Calculated properties

At the r²SCAN level, DyPt2Si (dysprosium platinum silicide) (Pnma) shows an electron phonon coupling lambda of 0.48, a three lowest branches share of lambda of 26 %, a superconducting temperature without 4f moments of 0.64 K, a superconducting temperature anisotropic without 4f moments of 0.71 K, a superconducting temperature by McMillan's formula without 4f moments of 0.77 K and a superconducting temperature by Allen and Dynes formula without 4f moments of 0.79 K.

At the r²SCAN level, MgZn2-type YbMg2 shows an electron phonon coupling lambda of 0.15, a three lowest branches share of lambda of 16 %, a superconducting temperature of 0.00 K, a superconducting temperature anisotropic of 0.00 K, a Sommerfeld coefficient with phonon enhancement of 6.0 mJ/(K² mol of formula units) and a states of both spins at Fermi level of 0.74 per eV per atom.

At the PBEsol level, the Co-Al compound Co3Al (Fm-3m) shows an electron phonon coupling lambda (carriers by spin, minority) of 0.43 and a transport electron phonon coupling (carriers by spin, minority) of 0.49.

At the r²SCAN level, anti-CdI2-type Ti2O shows an electron phonon coupling lambda of 0.24, a three lowest branches share of lambda of 31 %, a superconducting temperature of 0.00 K, a superconducting temperature anisotropic of 0.00 K, a Sommerfeld coefficient with phonon enhancement of 2.7 mJ/(K² mol of formula units) and a states of both spins at Fermi level of 0.31 per eV per atom.

According to r²SCAN, Ta2Si (tantalum silicide) (I4/mcm) has an electron phonon coupling lambda of 0.40, a three lowest branches share of lambda of 38 %, a superconducting temperature of 0.28 K, a superconducting temperature anisotropic of 0.37 K, a superconducting temperature by McMillan's formula of 0.31 K and a superconducting temperature by Allen and Dynes formula of 0.31 K.

At the r²SCAN level, the Ta-Co compound Ta2Co (I4/mcm) shows an electron phonon coupling lambda of 0.54, a three lowest branches share of lambda of 32 %, a superconducting temperature of 1.6 K, a superconducting temperature anisotropic of 1.7 K, a superconducting temperature by McMillan's formula of 1.8 K and a superconducting temperature by Allen and Dynes formula of 1.8 K. In the lab, it shows a superconducting temperature of 0.82 K (C16).

According to PBEsol + SOC, B2 MgAu (Pm-3m) has an electron phonon coupling lambda of 0.43, a three lowest branches share of lambda of 87 %, a superconducting temperature of 0.21 K, a superconducting temperature anisotropic of 0.35 K, a superconducting temperature by McMillan's formula of 0.24 K and a superconducting temperature by Allen and Dynes formula of 0.25 K.

According to r²SCAN, Pt2RhSn (P4/mmm) has an electron phonon coupling lambda of 0.40, a three lowest branches share of lambda of 41 %, a superconducting temperature of 0.25 K, a superconducting temperature anisotropic of 0.37 K, a superconducting temperature by McMillan's formula of 0.28 K and a superconducting temperature by Allen and Dynes formula of 0.28 K.